{"formula": "CaSb2TiO6", "sg": "R3", "xc": "r²SCAN", "Γ-point frequency of the computational cell's topmost phonon branch [1/cm]": 722.8}